DFT (r2SCAN) predicts that substitutional phosphorus on an tantalum site in a-Ta50C25N25 (average over sites) (remark: not checked against measurements; a learned potential made the glass; sites were chosen for an easy hop of the host's atom) has an Em (hop into adjacent Ta vacancy) of 1.10 eV.

DFT (r2SCAN) predicts that S on O's site next to a vacancy of Ga in β-Ga2O3 (space group C2/m) (on the Ga site with 4 O neighbours at a mean 1.84 Å and the O site with 3 Ga neighbours at a mean 1.87 Å, net spin 0 μB at charge +3 and 1 μB at charge +2) (remark: it has rearranged away from the named sites; the same atoms are lower as another defect; one charge is never the lowest (negative U); one vibration describes it poorly; the host also self-traps holes; such values missed their lab check) has an emission FWHM at 0 K for hole capture in charge state +2 of 0.49 eV.

DFT (PBEsol) gives polar orthorhombic (Pca21) ZrO2 with uncompensated vacancies on 1.56% of the O sites (clamped to the polar phase's (111) plane at -2% biaxial strain, in its own lowest orientation, Zr32O63 cell) (remark: not checked against measurements) an energy relative to the polar orthorhombic Pca2_1 film of -0.3 meV per formula unit.

RPBE//rev-vdW-DF2 predicts that (CH3)2NNH2 on C2H5/Ru(0001) at a precoverage of 4.9 C2H5/nm² (1.02 nm² of surface per periodic cell) (remark: the same calculation in rev-vdW-DF2 missed its lab check on clean surfaces; the layer has a lower arrangement that the search missed; the search may have missed a lower arrangement of the layer) has an adsorption energy E_ads (negative = bound) of 0.49 eV and a change in E_ads with respect to the pristine surface (positive = less strongly bound) of 0.98 eV.

DFT (r2SCAN) predicts that Re migration by the interstitial mechanism in HfB2 (space group P6/mmm) (remark: not checked against measurements) has a barrier to migration parallel to the (001) plane of 3.00 eV, a migration energy for three-dimensional diffusion of 3.20 eV, a true interstitial energy above the ground-state configuration on a host lattice site of 2.06 eV and a migration barrier for purely interstitial diffusion, without occupying a host lattice site of 1.01 eV.

ωB97M-V/SMD//B3LYP-D4 predicts that the second transition structure in the aqueous cleavage of the Ge-Si bond of GeH(OH)2-SiH3 (a cluster model of SiGe) by HF2⁻ in the presence of NH4⁺ (3 further explicit waters, etchant at 1 mol/L, its parts already together, associative path; at this point: Ge-Si breaks) has a Ge-Si WBO (bond to leaving group) of 0.14, an intrinsic atomic orbital (IAO) charge on the Ge center of 1.50 e and a partial charge on the leaving silicon from intrinsic atomic orbital analysis of -0.27 e.

binary-encounter-Bethe (BEB) theory on G0W0 levels//ωB97X-D3(BJ) gives gaseous MgF2 (name: magnesium difluoride) (remark: this method missed its lab check) a maximum total electron-impact ionization cross section of 4.76 Å².

r2SCAN molecular dynamics gives the recoil ejection of SiF(OH) from the surface of reconstructed amorphous SiO2 with free OH, plus 0.7 HF per nm² (T = 0 K, supercell area 1.45 nm², outward normal recoil of the whole SiF(OH) species, with its Si atom 1.39 Å deeper than the topmost atom and 2 Si–O bonds to the surface) (remark: not checked against measurements; a learned potential made the glass) an estimated kinetic energy of outward center-of-mass motion of escaped SiFO(OH) for a recoil of 18.65 eV of 0.29 eV and an estimated kinetic energy of outward center-of-mass motion of escaped SiFO(OH) for a recoil of 19.68 eV of 1.20 eV.

DFT (r2SCAN) gives Ta at the Σ9 symmetric tilt grain boundary with [1-10] tilt axis and (221) habit plane in fcc Ir (1 solute atom per 0.89 nm²) (remark: not checked against measurements) a ΔE_seg,FS from substitutional bulk Ir, minimum-energy site on either fracture surface, negative if bound of -0.52 eV.

PW6B95-D3(BJ) on a saddle from the learned potential OrbMol-v2 gives the vapor-phase conversion of VCl4 and AlI3 into VCl3I and AlClI2 by exchange of ligands (remark: not checked against measurements; DFT didn't confirm this saddle) a TS electronic energy relative to isolated reactants (doublet surface) of -55.6 kJ/mol.

PBE0-D3(BJ)//ωB97X-D3(BJ) gives the gas-phase reaction MoH2Cp2 + Si(OH)(CH3)(OSiH3)2 → MoH(OSi(CH3)(OSiH3)2)Cp2 + H2 (second reactant: a molecular model of a silanol beside a methyl; surface modeled: a low-k organosilicate) (remark: not checked against measurements) a ΔH‡(298 K) relative to separated reactants on the singlet surface of 164.1 kJ/mol.

PBEsol on r2SCAN+rVV10 geometries gives the short-circuited TiN(111)/Pca2_1-ZrO2(001)/TiN(111) heterostructure with each electrode terminated by its Ti plane (8 cation planes thick, rock-salt TiN strained to fit the film, abrupt single-domain model, polarization counted from cubic fluorite, with 1/2 O added and 1/2 H added for each outermost cation at its top interface, at the bottom electrode) (remark: the same calculation in r2SCAN+rVV10 missed its lab check; a band edge is near the Fermi level in r2SCAN+rVV10, so carriers may spill into the film; electrons in the film probably pin an interface's barrier; includes any change in the interface's bonding) a ΔΦB for electrons (P away from electrode − P toward electrode) of 0.50 eV.

DD-PBE0 on r2SCAN geometries predicts that one Ni atom inserted into a silicon-rich a-SiN:H network containing 13% hydrogen (charge state 0, ground-state site in each structural model, averaged over models) (remark: not checked against measurements; the glass is a bond-switching model; the glass settled further in some cells) has a solution energy relative to an isolated Ni atom of -2.74 eV.

HSE06 ΔSCF on r2SCAN+rVV10 geometries predicts that a surface Zr atom (bonded to 6 O, and to I of the adsorbate; 1.3 Å below the adsorbate-free surface's top heavy atom) beside reacted HI (split into I (on Zr) and H (on O)) on clean (-111) face of ZrO2 in the monoclinic phase (θ = 0.75 nm⁻²) (remark: its lab check passed, but had no case like this; other products may be lower; less sure for a transition metal in a compound) has a Zr 3d5/2 chemical shift referenced to the substrate's own Zr 3d5/2 line of -0.06 eV.

LAK on r2SCAN geometries gives an O atom (bonded to 3 In; to 4 In without the defect; 1.47 Å from the defect) at an O vacancy (charge +2; the missing O was bonded to 4 In; nearest metals In at 2.2 Å, In at 2.5 Å, In at 2.6 Å, In at 2.7 Å and In at 3.1 Å) in amorphous In-Ga-Zn-O (In:Ga:Zn = 3:1:1) (remark: such values missed their lab check; a learned potential made the glass) a ¹⁷O quadrupole coupling constant (C_Q) of -2.20 MHz.

hybrid DFT (HSE06) gives Zn on Al's site near the interface of amorphous Al2O3 on amorphous In3GaZn2O8 (1.2 Å into the amorphous Al2O3 from interface 2, at a site bonded to 4 O, Fermi level at the VBM of amorphous In3GaZn2O8, against hcp Zn and fcc Al) (remark: one site in one model; a hybrid's energy for a metal is a doubtful reference; not checked against measurements) an E_f (q = +1) of 4.98 eV, an E_f (q = 0) of 5.86 eV and an E_f (q = -1) of 6.53 eV.

r2SCAN+rVV10 predicts that the reaction Zr(SCH3)2* + 2 F* → Zr vacancy + ZrF2(SCH3)2(g) at a top Zr atom (originally bonded to 6 F; already out on the surface, 6.4 Å from its lattice site) on fluorinated monoclinic ZrO2(-111), with 18.0 F per nm² (in a rebuilt form of the surface, 1.33 nm² cell) (remark: not checked against measurements; a state may be metastable; includes a rearrangement of the surface; the surface has many rebuilt forms, and lower ones may exist; the surface is metastable, as it has a lower form) has an etch product desorption energy of 3.53 eV.

r2SCAN+rVV10 predicts that the short-circuited HfN(111)/Pca2_1-Hf0.5Zr0.5O2(001)/HfN(111) heterostructure with each electrode terminated by its Hf plane (8 cation planes thick, ordered alloy, rock-salt HfN strained to fit the film, abrupt single-domain model, polarization counted from cubic fluorite, polarized from bottom to top, with one O moved from the film's outermost layer into the electrode at the bottom interface, one per 79 Å², neutral cell, planes counted from the interface that the polarization points away from) (remark: not checked against measurements; the electrode is strained by up to 5.3%; the film became distorted at an interface) has an out-of-plane polar cation–anion displacement in cation layer 2 of 0.23 Å, an out-of-plane polar cation–anion displacement in cation layer 3 of 0.26 Å, an out-of-plane polar cation–anion displacement in cation layer 4 of 0.26 Å, an out-of-plane polar cation–anion displacement in cation layer 5 of 0.26 Å, an out-of-plane polar cation–anion displacement in cation layer 6 of 0.26 Å and an out-of-plane polar cation–anion displacement in cation layer 7 of 0.17 Å.

PBEsol on HSE06 geometries predicts that Bi on Sn's site in rutile SnO2 (space group P42/mnm) (charge 0, spin 1/2, about D2h symmetry, nucleus: Bi with 6 O at 2.16 to 2.18 Å, part of the defect and with the most spin) has a site spin magnetisation (Voronoi-cell integration) of 0.174 electrons.

r2SCAN+rVV10 predicts that the reaction O-H* + SnI4 → O-SnI3* + HI (first ligand exchange) on hydroxylated bixbyite In2O3(111) with 3.4 bridging OH/nm² (cell cross-section 1.78 nm² parallel to the surface) (remark: not checked against measurements) has an E_ads before reaction (negative = bound) of -1.74 eV, an E(separated products) − E(separated reactants) of 0.11 eV, an overall reaction energy at the best site found, separated reactants to separated products of -0.29 eV, an energy of the adsorbed products relative to the separated reactants, before desorption of -0.31 eV and a desorption energy of the gas-phase product of 0.42 eV.

DFT (r2SCAN) gives a free-standing (100) nanofilm (thickness 0.7 nm) of Ru2Si (space group Pnma, No. 62) (16-atomic-layer slab, Ru-terminated on both sides, unrelaxed spacing of 0.18 Å to the subsurface Si layer, T = 300 K, transport along [010], projected onto atomic spheres) (remark: magnetic here, unlike the bulk, perhaps spuriously; functionals differ widely on its moments) a ballistic conductance projected onto layer 1 from the top (Ru), normalised to the total of 10.1 %, a ballistic conductance projected onto layer 2 from the top (Si), normalised to the total of 0.9 %, a ballistic conductance projected onto layer 3 from the top (Si), normalised to the total of 0.5 %, a ballistic conductance projected onto layer 4 from the top (Ru), normalised to the total of 12.6 %, a ballistic conductance projected onto layer 5 from the top (Ru), normalised to the total of 7.7 % and a ballistic conductance projected onto layer 6 from the top (Ru), normalised to the total of 11.2 %.

harmonic transition-state theory on RPBE//rev-vdW-DF2 predicts that EtCp elimination from Al(N(CH3)2)2(EtCp)* to Al(N(CH3)2)2* + EtCp* on the Al-terminated NiAl(100) slab (remark: the barrier may be far too high, as the path may not begin at the reactant's lowest pose; an earlier saddle may be higher; no saddle was found on the path) has a log10 of the reverse rate coefficient in s⁻¹ per surface site at 300 °C, for unit coverages of the reacting species of 3.4 and a log10 of the reactive uptake coefficient per gas-surface collision at T = 300 °C of 0.0.

DFT (r2SCAN) predicts that palladium diffusion by exchange with a vacancy in IrAl (space group Pm-3m, No. 221) (Ir-site substitutional–vacancy pair, vacancy also on the Ir site) (remark: this method missed its lab check; the ideal crystal is unstable in this method; an upper bound) has an Ea for diffusion at constant cv of 4.94 eV.

hybrid DFT (HSE06) gives a pair made of an indium-on-hafnium substitution and a lanthanum-on-hafnium substitution in monoclinic HfO2 (charge -1, spin 1/2, about C1 symmetry, nucleus: La with 7 O at 2.24 to 2.48 Å, part of the defect, 4.42 Å from the atom with the most spin) (remark: this charge is never the stable one) a site spin magnetisation (Voronoi-cell integration) of 0.024 electrons, a local s-channel spin population (PAW-sphere projection) of 0.003 electrons, a PAW-sphere p spin population of the atom of 0.014 electrons, a d-projected spin magnetization within the atom's PAW sphere of 0.005 electrons and a f-orbital spin population in the atom's PAW sphere of 0.003 electrons.

PBEsol ΔSCF on r2SCAN geometries gives a pair made of a scandium-on-aluminum substitution and a native nitrogen interstitial in wurtzite AlN (space group P63mc, No. 186) (charge -1, atom: Sc with 5 N at 2.05 to 2.11 Å, part of the defect) (remark: such values missed their lab check, which had only other elements) a Sc 2p core-level binding energy shift relative to substitutional Sc on the Al site in charge state 0 of -1.24 eV.

ωB97M-V/SMD//B3LYP-D4 gives the aqueous Ge–O bond-breaking reaction between H2O and Ge(OH)3-OSiH3 (a molecular model of the oxide of SiGe) (microsolvated by 4 additional waters, in pure water, associative channel) (remark: this method missed its lab check) an overall free-energy barrier ΔG‡ (25 °C, largest climb from the reactants or any earlier minimum) of 52.9 kJ/mol and a base-10 logarithm of the per-bond Eyring rate (s⁻¹) in neat water at 25 °C of 3.5.

DFT (r2SCAN) predicts that an O atom (bonded to 1 Ga and 2 Zn; to 1 Ga and 3 Zn without the defect; 2.72 Å from the defect) at an O vacancy with one H 3.6 Å away (charge -1; as H on metal; the missing O was bonded to 2 In and 1 Ga; the metals nearest to the vacant site are Zn at 1.5 Å, In at 1.9 Å, Zn at 2.1 Å, Zn at 2.6 Å and Ga at 3.0 Å) in amorphous InGaZnO4 quenched at 270 K/ps (remark: such values missed their lab check; a learned potential made the glass; metals trap two of the electrons, and in HSE06 such forms are almost never as stable as charge +1; includes a lasting rearrangement of the glass) has a ¹⁷O quadrupole coupling constant (C_Q) of 5.36 MHz and a quadrupole asymmetry parameter η of 0.72.

DFT (r2SCAN) gives an O atom (bonded to 2 In and 2 Zn; 2.98 Å from the defect) at interstitial H (charge -1; as H on metal; nearest metals Zn at 1.7 Å, In at 1.9 Å, Zn at 2.6 Å, In at 3.2 Å and In at 3.3 Å) in amorphous In-Ga-Zn-O (In:Ga:Zn = 5:1:3) (remark: not checked against measurements; a learned potential made the glass; usually not the lowest form at this charge; includes a lasting rearrangement of the glass; without the cell's charged background, about 0.2 eV higher per unit of positive charge; with the core hole its sign may differ) an initial-state chemical shift of the O 1s binding energy from its mean in the defect-free film of -0.12 eV and an O 1s binding energy shift in the initial-state approximation, relative to the same atom without the defect of -0.03 eV.

rev-vdW-DF2 predicts that HfHNF adsorbed on Hf/N-terminated HfN(100) (remark: this method missed its lab check) has an energy of formation from Hf(s), HF(g), NH3(g) and H2(g) of -3.40 eV.

hybrid DFT (HSE06) gives a complex of one oxygen vacancy and 2 hydrogen atoms near the interface of orthorhombic-phase Hf0.5Zr0.5O2(100) on amorphous SiO2 (depth in a-SiO2 = 0.6 Å, relative to interface 1) (remark: one site in one model; includes a wider rearrangement of the stack; the passivant doesn't stay bonded at the defect; not checked against measurements) a binding energy (positive if bound) relative to 2 separate atoms of interstitial H 2.8 Å into the amorphous SiO2 (Fermi level at the VBM of orthorhombic Hf0.5Zr0.5O2) of -0.01 eV and a binding energy (positive if bound) relative to 2 separate atoms of interstitial H 2.8 Å into the amorphous SiO2 (Fermi level at mid-gap of orthorhombic Hf0.5Zr0.5O2) of -0.01 eV.

LAK ΔSCF on r2SCAN geometries predicts that an O atom (neighbours Ga at 1.89 Å (which has 4 O), Zn at 1.99 Å (4 O), Zn at 2.00 Å (4 O), Zn at 2.05 Å (4 O); 3.89 Å from the defect) at an O vacancy holding one H (charge +1; as H on metal; the missing O was bonded to 1 Ga and 3 Zn; nearest metals Ga at 1.8 Å, Zn at 2.3 Å, Zn at 2.4 Å, Zn at 2.5 Å and Zn at 3.6 Å) in amorphous gallium zinc oxide with an atomic Ga:Zn ratio of 1:2 (remark: not checked against measurements; a learned potential made the glass; without the cell's charged background, about 0.2 eV higher per unit of positive charge) has an O 1s binding energy relative to the average for oxygen in the defect-free film of -0.11 eV.

r2SCAN+rVV10 gives the band of the antisymmetric C-H stretch of CH3 bonded to Si (6 modes per cell) at the reacting site after the step SiMe3(NMe2) → SiMe3* + NMe2* on bare Ge(100), with buckled dimers (p(2×2)) (1.3 nm² cell) (remark: not checked against measurements; the product may have lower forms) a per-cell infrared absorption intensity for light polarized normal to the surface of 14 km/mol.